First-principles data

RPBE//r²SCAN+rVV10 predicts that the removal of one surface atom as WO2(g) on initially clean W(110) after adsorption of 10.6 O atoms per nm² (periodic surface cell, 0.85 nm² in area) (remark: not checked against measurements; an upper bound) has a minimum removal energy over the sites sampled, any ligands coming from the surface of 7.11 eV.
r²SCAN ΔSCF on r²SCAN+rVV10 geometries gives a surface Co atom (bonded to 7 Si, and to S of the adsorbate; 0.3 Å below the adsorbate-free surface's top heavy atom) beside intact adsorbed MeSH on CoSi2(111) (bare, Si-Co-Si termination) (adsorbed at an areal density of 0.91/nm²) (remark: its lab check passed, but had no case like this) a ΔBE(Co 2p3/2) vs. the substrate peak of -0.14 eV, a Co 2p3/2 initial-state shift vs. the substrate line of 0.06 eV and a screening component of the substrate-referenced cobalt 2p3/2 binding-energy shift of -0.20 eV.
r²SCAN on r²SCAN+rVV10 geometries predicts that a Hf atom (in C6H16HfN2; bonded to 2 N, and to 3 O of the surface) of the adsorbed product of the step O-H* + O-Hf(NEtMe)3* → (O)2Hf(NEtMe)2* + HNEtMe (earlier: Hf(NEtMe)4 binds at O-H and loses NEtMe as HNEtMe) on hydroxylated monoclinic HfO2(001) surface (7.6 bridging OH/nm²) (adsorbed at an areal density of 0.95/nm²) (remark: the product may have lower forms) has a Bader charge on Hf in the ground state of 2.47 e, a Bader charge on Hf in the core-hole state, including the charge of the hole of 2.55 e and an extra electrons in the adsorbate's Bader volumes with the core hole relative to the ground state (overestimate of charge transfer) of 0.48.
DD-PBE0 gives N on O's site in amorphous In-Zn oxide (In:Zn = 2:1) (mean over sites, Fermi level at the conduction band minimum, against ½N2 and ½O2) (remark: a learned potential made the glass; not checked against measurements, and a related check on crystals missed) a formation energy in charge state +1 of 5.13 eV and a formation energy in charge state -1 of 4.09 eV.